DFT results

Calculations on a Pca2_1 ZrO2 (001) slab in vacuum (6 cation layers) (polar c axis, 2 O replaced by 2 F apiece on each surface per 27 Å² cell, faces labeled by the as-cut polarization) with LDA on r²SCAN+rVV10 geometries (remark: not checked against measurements) yield an energy of the parent bulk crystal relative to the bulk monoclinic (P21/c) phase of 40.1 meV per cation.